| formula | symmetry | system | functional | remark | density of states within about 0.2 eV of the Fermi level [states/eV per atom] |
|---|---|---|---|---|---|
| intermetallic NiAu4Zn3(110) surface | P4/mmm | film 4.4 angstroms in thickness | PBEsol | doubtful | 0.485 |